DFT results

At the r2SCAN+U level, Sr2Cr3O8 in P-1 shows a rms displacement along one axis at 298 K (Sr) of 0.081 Å, a rms displacement along one axis at 298 K (Cr) of 0.069 Å and a rms displacement along one axis at 298 K (O) of 0.084 Å.
According to r²SCAN, Ba(IO3)2 (barium iodate) in C2/c has a rms displacement along one axis at 298 K (Ba) of 0.112 Å, a rms displacement along one axis at 298 K (I) of 0.111 Å and a rms displacement along one axis at 298 K (O) of 0.139 Å.
At the r²SCAN level, pyrope (Mg3Al2Si3O12) shows a rms displacement along one axis at 298 K (Mg) of 0.097 Å, a rms displacement along one axis at 298 K (Al) of 0.058 Å, a rms displacement along one axis at 298 K (Si) of 0.055 Å and a rms displacement along one axis at 298 K (O) of 0.071 Å.
According to r2SCAN+rVV10, ZnInAlTe2Se2 in P1 has a rms displacement along one axis at 298 K (Zn) of 0.124 Å, a rms displacement along one axis at 298 K (In) of 0.117 Å, a rms displacement along one axis at 298 K (Al) of 0.109 Å, a rms displacement along one axis at 298 K (Te) of 0.109 Å and a rms displacement along one axis at 298 K (Se) of 0.110 Å.
At the r²SCAN level, YMgRh4In2 in P4/mmm shows a rms displacement along one axis at 298 K (Y) of 0.066 Å, a rms displacement along one axis at 298 K (Mg) of 0.083 Å, a rms displacement along one axis at 298 K (Rh) of 0.073 Å and a rms displacement along one axis at 298 K (In) of 0.070 Å.
According to r2SCAN+U, Co2(SeO3)F2 in Pnma has a rms displacement along one axis at 298 K (Co) of 0.079 Å, a rms displacement along one axis at 298 K (Se) of 0.075 Å, a rms displacement along one axis at 298 K (O) of 0.094 Å and a rms displacement along one axis at 298 K (F) of 0.101 Å.
According to r²SCAN, RbHo2Cu3S5 in Cmcm has a rms displacement along one axis at 298 K (Rb) of 0.121 Å, a rms displacement along one axis at 298 K (Ho) of 0.084 Å, a rms displacement along one axis at 298 K (Cu) of 0.147 Å and a rms displacement along one axis at 298 K (S) of 0.088 Å.
According to r²SCAN, TaRu3 in I4/mmm has a rms displacement along one axis at 298 K (Ta) of 0.063 Å and a rms displacement along one axis at 298 K (Ru) of 0.060 Å.
According to r²SCAN, GdCoSi in P4/nmm has a rms displacement along one axis at 298 K (Gd) of 0.075 Å, a rms displacement along one axis at 298 K (Co) of 0.067 Å and a rms displacement along one axis at 298 K (Si) of 0.074 Å.
According to r²SCAN, Ac2O2Se in P-3m1 has a rms displacement along one axis at 298 K (Ac) of 0.071 Å, a rms displacement along one axis at 298 K (O) of 0.089 Å and a rms displacement along one axis at 298 K (Se) of 0.085 Å.
According to r²SCAN, Ba3LuRu2O9 in P63/mmc has a rms displacement along one axis at 298 K (Ba) of 0.088 Å, a rms displacement along one axis at 298 K (Lu) of 0.059 Å, a rms displacement along one axis at 298 K (Ru) of 0.056 Å and a rms displacement along one axis at 298 K (O) of 0.092 Å.
According to r²SCAN, BaGeTeO6 in P312 has a rms displacement along one axis at 298 K (Ba) of 0.092 Å, a rms displacement along one axis at 298 K (Ge) of 0.070 Å, a rms displacement along one axis at 298 K (Te) of 0.066 Å and a rms displacement along one axis at 298 K (O) of 0.088 Å.
According to r²SCAN, davidlloydite (Zn3(AsO4)2·4H2O) has a rms displacement along one axis at 298 K (Zn) of 0.102 Å, a rms displacement along one axis at 298 K (H) of 0.173 Å, a rms displacement along one axis at 298 K (As) of 0.085 Å and a rms displacement along one axis at 298 K (O) of 0.113 Å.
According to r2SCAN+U, Ni5O6 in C2/m has a rms displacement along one axis at 298 K (Ni) of 0.061 Å and a rms displacement along one axis at 298 K (O) of 0.070 Å.
At the r²SCAN level, chalcopyrite BeGeN2 shows a rms displacement along one axis at 298 K (Be) of 0.067 Å, a rms displacement along one axis at 298 K (Ge) of 0.050 Å and a rms displacement along one axis at 298 K (N) of 0.057 Å.
At the r²SCAN level, Pt2AuS4 in P2/m shows a rms displacement along one axis at 298 K (Pt) of 0.071 Å, a rms displacement along one axis at 298 K (Au) of 0.141 Å and a rms displacement along one axis at 298 K (S) of 0.082 Å.
At the r2SCAN+rVV10 level, CuGaTeSe in Cc shows a rms displacement along one axis at 298 K (Cu) of 0.124 Å, a rms displacement along one axis at 298 K (Ga) of 0.103 Å, a rms displacement along one axis at 298 K (Te) of 0.098 Å and a rms displacement along one axis at 298 K (Se) of 0.098 Å.
According to r²SCAN, Fe2CuGe2 in Pmma has a rms displacement along one axis at 298 K (Fe) of 0.070 Å, a rms displacement along one axis at 298 K (Cu) of 0.096 Å and a rms displacement along one axis at 298 K (Ge) of 0.079 Å.
According to r²SCAN, CaBi4Si3O13 in P6_3 has a rms displacement along one axis at 298 K (Ca) of 0.104 Å, a rms displacement along one axis at 298 K (Bi) of 0.084 Å, a rms displacement along one axis at 298 K (Si) of 0.074 Å and a rms displacement along one axis at 298 K (O) of 0.112 Å.
At the r2SCAN+U level, CoSnO3 (cobalt metastannate) in R3c shows a rms displacement along one axis at 298 K (Co) of 0.069 Å, a rms displacement along one axis at 298 K (Sn) of 0.055 Å and a rms displacement along one axis at 298 K (O) of 0.073 Å.
According to r²SCAN, Cu2SiSe3 in Cc has a rms displacement along one axis at 298 K (Cu) of 0.130 Å, a rms displacement along one axis at 298 K (Si) of 0.091 Å and a rms displacement along one axis at 298 K (Se) of 0.097 Å.
According to r2SCAN+rVV10, Rb2S3 (rubidium trisulfide) in Cmc2_1 has a rms displacement along one axis at 298 K (Rb) of 0.158 Å and a rms displacement along one axis at 298 K (S) of 0.150 Å.
At the r²SCAN level, BaMgSi in Pnma shows a rms displacement along one axis at 298 K (Ba) of 0.115 Å, a rms displacement along one axis at 298 K (Mg) of 0.119 Å and a rms displacement along one axis at 298 K (Si) of 0.105 Å.
According to r²SCAN, Na2SnO3 (sodium stannate) in C2/c has a rms displacement along one axis at 298 K (Na) of 0.101 Å, a rms displacement along one axis at 298 K (Sn) of 0.060 Å and a rms displacement along one axis at 298 K (O) of 0.075 Å.
At the r²SCAN level, GaAl7N8 in Cm shows a rms displacement along one axis at 298 K (Ga) of 0.055 Å, a rms displacement along one axis at 298 K (Al) of 0.056 Å and a rms displacement along one axis at 298 K (N) of 0.058 Å.
At the r2SCAN+U level, LiU3O8 in Amm2 shows a rms displacement along one axis at 298 K (Li) of 0.112 Å, a rms displacement along one axis at 298 K (U) of 0.060 Å and a rms displacement along one axis at 298 K (O) of 0.098 Å.
At the r²SCAN level, C15 ZrZn2 in Fd-3m shows a rms displacement along one axis at 298 K (Zr) of 0.070 Å and a rms displacement along one axis at 298 K (Zn) of 0.081 Å.
According to r2SCAN+U, ErCrTeO6 in P-31c has a rms displacement along one axis at 298 K (Er) of 0.064 Å, a rms displacement along one axis at 298 K (Cr) of 0.058 Å, a rms displacement along one axis at 298 K (Te) of 0.052 Å and a rms displacement along one axis at 298 K (O) of 0.074 Å.
At the r2SCAN+rVV10 level, AgCd2AlSe4 in I-42m shows a rms displacement along one axis at 298 K (Ag) of 0.185 Å, a rms displacement along one axis at 298 K (Cd) of 0.147 Å, a rms displacement along one axis at 298 K (Al) of 0.113 Å and a rms displacement along one axis at 298 K (Se) of 0.127 Å.
According to r2SCAN+U, BaMn2(P2O7)2 in P-1 has a rms displacement along one axis at 298 K (Ba) of 0.107 Å, a rms displacement along one axis at 298 K (Mn) of 0.073 Å, a rms displacement along one axis at 298 K (P) of 0.073 Å and a rms displacement along one axis at 298 K (O) of 0.095 Å.
According to r2SCAN+rVV10, BeIn2Se4 in I-42m has a rms displacement along one axis at 298 K (Be) of 0.119 Å, a rms displacement along one axis at 298 K (In) of 0.109 Å and a rms displacement along one axis at 298 K (Se) of 0.109 Å.
According to r2SCAN+U, barbosalite (Fe3(PO4)2(OH)2) has a rms displacement along one axis at 298 K (Fe) of 0.076 Å, a rms displacement along one axis at 298 K (H) of 0.150 Å, a rms displacement along one axis at 298 K (P) of 0.067 Å and a rms displacement along one axis at 298 K (O) of 0.096 Å.